DFT results

compound, system, theory, remark, "lg of the uptake rate on TiN(100) relative to that on SiO2, at 150 °C", "lg of the uptake rate on TiN(100) relative to that on SiO2, at 250 °C"
clean TiN(100) versus amorphous SiO2 with a surface OH density of 4.1 per nm², "initial uptake of HfCl4 after the inhibitor 3-hexyne (100 Pa; a full layer wherever it stays), under 10 Pa of precursor", transition-state theory on rev-vdW-DF2//r²SCAN+rVV10 (no better than guessing on published processes), "this method missed its lab check on sticking probabilities; first steps on ideal surfaces, not a film's selectivity; one patch of a glass that a learned potential made; the slab has a lower form; this approach missed its lab check on selectivity; uptake on TiN(100) may be too low", 0.1, 0.4